Computed values

crystal	space group	case	functional	remark	result	observed
AgAsS2	R-3	holes	HSE06 with spin–orbit coupling	-	S (300 K, doping 1e+18 cm⁻³) 715 μV/K; S (300 K, doping 1e+19 cm⁻³) 516 μV/K; S (300 K, doping 1e+20 cm⁻³) 320 μV/K; S (300 K, doping 1e+21 cm⁻³) 127 μV/K	-
Ba(OH)2·H2O	Pmc21	-	r2SCAN	signs depend on the cell's orientation	nonlinear optical coefficient d32 0.76 pm/V; nonlinear optical coefficient d33 0.36 pm/V; nonlinear optical coefficient d31 0.27 pm/V	-
thallium(I) trithiocarbonate	C2/c, #15	-	r2SCAN+rVV10	-	phonon cutoff frequency 920 cm-1; frequency of the uppermost LO branch as q → 0 920 cm-1; phonon band center 241 cm-1; T_D derived from the average phonon frequency 463 K; largest phonon DOS gap 373 cm-1; zero-point energy 44.8 meV atom⁻¹	-
tetragonal lithium metaborate	-	-	r2SCAN	signs depend on the cell's orientation	piezoelectric stress coefficient e14 0.06 C/m2; piezoelectric stress coefficient e36 1.22 C/m2	-
CaBe2Ge2-type LaNi₂As₂	-	-	r2SCAN	-	phonon energy ħω below which 50% of the resistivity ρ(77 K) arises 5.3 meV	-
hafnium	P6₃/mmc, #194	-	r2SCAN	-	phonon cutoff frequency 133 cm-1; phonon band center 94 cm-1; T_D derived from the average phonon frequency 181 K; largest phonon DOS gap 0 cm-1; zero-point energy 17.6 meV atom⁻¹; specific heat c_v at 298 K 0.137 J/(g K)	Hf (phase not stated): Debye temperature 252 K (mostly from low-temperature calorimetry)
molybdenum telluride (Mo₃Te₄)	R-3, #148	evaluated at temperature T = 300 K	r2SCAN	metallic, and in good metals electrons carry most of the heat; the lattice part leaves out scattering by electrons, so may be too high	κ_ph 4.7 W/m-K; lattice thermal conductivity without isotope scattering 4.8 W/m-K; lattice thermal conductivity κ_L for 100 nm grains 2.2 W/m-K; lattice heat diffusivity 3.2 mm²/s; ρc_v 1.49 MJ/(m³ K); anharmonic linewidth/frequency (heat-capacity-weighted, %) 1.4	-
Ba₆TeS₅	C2/m, #12	evaluated at temperature T = 300 K	r2SCAN+rVV10	-	3rd-order/2nd-order force ratio in percent for thermal displacements with classical statistics 20; 100 × τ_4ph⁻¹/τ_total⁻¹ for heat-carrying modes 6	-
K3CeY2Se6	C2/m	at 300 K	r2SCAN+rVV10	-	median v_g (heat carriers, lowest-κ direction) 0.94 km/s; median lifetime of heat-carrying phonons along the direction of lowest thermal conductivity 10 ps	-
zinc indium tin phosphide (ZnIn₂SnP₄)	I-42m, #121	-	r2SCAN	-	powder d_eff 68.7 pm/V; d_max for E(2ω) ∥ E(ω) 93.8 pm/V; nonlinear optical Miller delta δ_M 0.090 pm/V	-
hexagonal CsNiF3	P63/mmc	-	r2SCAN+U	without LO-TO splitting	maximum zone-center phonon frequency (no LO-TO splitting) 460 cm-1	-
MgFeV(P2O7)2	P1	at 600 K	r2SCAN+U	-	frequency at 50% cumulative lattice thermal conductivity for 100 nm grains 66 cm-1; frequency at 90% cumulative lattice thermal conductivity for 100 nm grains 276 cm-1	-